Calculated properties

Task: estimate the PBEsol+D3(BJ) result for MgZnSn2As4 [I-4].
Answer: ΔEf -0.1 eV per atom

Task: estimate the PBEsol result for Rb6Au2IBr3 [C2] (on the lattice of Cs6Au2IBr3).
Answer: theoretical electronic band gap 3.2 eV

Q: What does PBEsol give for VPt5 [Cmmm]?
A: The ΔEf is -0.4 eV per atom.

Task: estimate the PET-OMat-S (machine-learned potential) result for bismuth oxyselenide (Bi2O2Se) [I4/mmm] (+3% biaxial strain in the (100) plane, other dimensions held).
Answer: lowest zone-center optical phonon frequency (negative if imaginary) -56.18 1/cm

Q: What does RPA@r2SCAN give for MgRhPtAu [Pmmm]?
A: The ΔEf is -0.4 eV per atom.

Task: estimate the PBEsol result for Ge2N2O [Cmc21] (+0.8% biaxial strain in the (001) plane).
Answer: εs 8

Task: estimate the WC result for KSrNb2O6 [P4/mmm].
Answer: density of states N(E) averaged over approximately EF ± 0.2 eV 0.173 states/eV per atom

When unstrained Mn3Si (D0_3, Fm-3m) is measured, the ordered moment is 1.72 μB (for Mn, 4.2 K, C site).
Q: What does WC give for Heusler-type trimanganese silicide (-2.4% uniaxial strain along [001])?
A: The density of states N(E) averaged over approximately EF ± 0.2 eV is 1.063 states/eV per atom, the avg. Fermi velocity vF is 1.749 10⁵ m/s, the degree of spin polarisation around EF is 63.70 % and the maximum site-projected spin moment is 2.058 μB.